HSE06-D3(BJ)//r2SCAN+rVV10 with a ωB97M-V cluster correction run on Cl-covered Ge(111), reaction SiH4(g) + Cl* → SiH3* + HCl(g) (exchange with a surface group; the two bonds swap partners) at a surface Ge atom, slab model with a 1.25 nm² lateral cell (remark: not checked against measurements) finished: activation barrier (from the adsorbed state) = 2.63 eV, transition-state energy (relative to the separated reactants) = 2.47 eV, reverse barrier (from the adsorbed products) = 2.53 eV, overall barrier (largest rise from any state to a later one, desorption included) = 2.63 eV
DD-r2SCAN run on monoclinic Ga2O3, substitutional As on the O site, O site type: 3 × Ga at mean 1.87 Å, spin polarization 1 μB at q = +2 and 0 μB at q = +1, metastable minimum used for q = +2 (remark: one charge is never the lowest (negative U); such barriers missed their lab check, and real ones can be far lower) finished: Marcus capture barrier (electron capture at charge +2) = 1.25 eV
LAK on r2SCAN geometries run on amorphous In-Ga-Zn oxide (In:Ga:Zn = 1:4:1), O atom (bonded to 1 In, 1 Ga and 1 Zn; to 1 In, 1 Ga and 2 Zn without the defect; 3.25 Å from the defect) at interstitial H (charge -1; as a hydroxyl; nearest metals Ga at 2.4 Å, Zn at 2.6 Å, In at 2.8 Å, In at 2.9 Å and Ga at 3.2 Å) (remark: such values missed their lab check; a learned potential made the glass; metals trap two of the electrons, and in HSE06 such forms are almost never as stable as charge +1) finished: quadrupole coupling C_Q of ¹⁷O = 4.66 MHz
ωB97X-D3(BJ) run on reactant complex of the gas-phase reaction Al(CH3CH(CH3)O)(CH3)2 + Si(NH2)4 → Al(CH3CH(CH3)O)(CH3)(NH2) + Si(CH3)(NH2)3, singlet; second reactant: a molecular model of an amino group; surface modeled: silicon nitride finished: Si-C distance (bond that the reaction forms) = 3.71 Å, Si-C Mayer bond order (bond that the reaction forms) = 0.00
dielectric-dependent range-separated hybrid r2SCAN run on Ta_Mo–V_S complex in free-standing monolayer 2H-MoS2 (remark: such values missed their lab check) finished: transition level above valence band (+1/0) = 0.13 eV, transition level below conduction band (+1/0) = 2.62 eV, transition level relative to the vacuum level (+1/0) = -6.53 eV, transition level above valence band (0/-1) = 1.11 eV, transition level below conduction band (0/-1) = 1.65 eV, transition level relative to the vacuum level (0/-1) = -5.55 eV
r2SCAN run on Mo [Im-3m], Rh diffusion via vacancies, Mo-site substitutional–vacancy pair, vacancy also on the Mo site finished: Bader charge of Rh (at the transition state) = -1.01 e, magnetic moment of Rh (at the transition state) = 0.0 μB, relaxation volume (at the transition state) = -8.1 Å³, shortest Rh-Mo distance (at the transition state) = 2.65 Å
ωB97M-V//ωB97X-D3(BJ) run on gas-phase reaction GaO(OH)⁻ → Ga(OH) + O⁻ (remark: not checked against measurements) finished: dissociation energy at 0 K = 2.84 eV
PBEsol with spin–orbit coupling + Landauer transport run on C at the Σ9 (114)[1-10] symmetric tilt grain boundary in bcc W, interstitial, 4.69 solute atoms per nm² (remark: the same calculation in r2SCAN missed its lab check on pure metals' clean boundaries; the functionals differ widely on the added resistance; may not be converged) finished: specific resistance added to the clean boundary's = 0.050 fΩ m², specific resistance = 1.64 fΩ m², mean electron reflection probability = 57.0 %, Landauer conductance per area = 0.3468 ×10¹⁵ S/m²